Calculated properties

Crystal, Symmetry, Case, Method, Remark, top zone-centre optical mode [1/cm]
ZrRh2Au, P4/mmm, on the lattice of ZrRh2Cu, PET-OMat-S (machine-learned potential), without LO-TO splitting, 234